Task: estimate the r2SCAN+rVV10 result for Ga₂Cs₂As₂O in C2/m, no. 12.
Answer: root-mean-square displacement of cesium atoms along a at 298 K 0.112 Å, root mean square displacement (RMSD) of Cs along the crystallographic b axis at 298 K 0.133 Å, rms displacement of Cs along c at 298 K 0.129 Å, root-mean-square displacement of gallium atoms along a at 298 K 0.081 Å, root mean square displacement (RMSD) of Ga along the crystallographic b axis at 298 K 0.098 Å and rms displacement of Ga along c at 298 K 0.102 Å

Task: estimate the PBEsol with spin–orbit coupling result for MoHfP in P6̄2m, no. 189.
Answer: Drude plasma frequency in the a direction 1.9 eV and plasma frequency ω_p along c 3.1 eV